## BaLa2NiS2 (P-3m1), (12-32) surface, no spin
DFT-r2SCAN results
surface energy: 0.69 J/m²

## Mn15RuN16 (Im-3m, #229)
DFT-r2SCAN results
formation energy: -0.51 eV per atom

## SrPd2Sn (P6_3/mmc, #194)
DFT-r2SCAN results
formation energy: -0.73 eV per atom

## Zn3BeAlAsS4 (P21), P on S's site
r²SCAN, against HSE06's band edges results
defect's deepest level, from the nearer band edge: 1.05 eV
defect's acceptor level, above the valence-band top: 1.05 eV
defect's classical barrier to capture: 3.60 eV
peak energy of the acceptor's emission: 2.20 eV

## Y3Au3Sb4 (I-43d, #220)
DFT-r2SCAN results
density: 9.19 g/cm³
energy above competing phases: -44 meV/atom
cohesive energy: 4.21 eV/atom
expt.: density 9.35 g/cm³ (directly measured density)

## V2Pd (Fmmm), interstitial H
DFT-r2SCAN results
remark: in a cell of 12 atoms
binding energy of one added H atom: 0.41 eV
volume that one added H atom takes up: 2.4 Å³

## Hg3Zn2Be5Te10 (I-4, #82)
DFT-r2SCAN results
shear modulus: 28 GPa
Young's modulus: 70 GPa

## Rh3PdIn4 (I4/mmm), (101) surface
DFT-r2SCAN results
remark: on the RhIn side of (101), nearest to Rh
barrier to splitting gaseous H2 in r2SCAN: 0.1 eV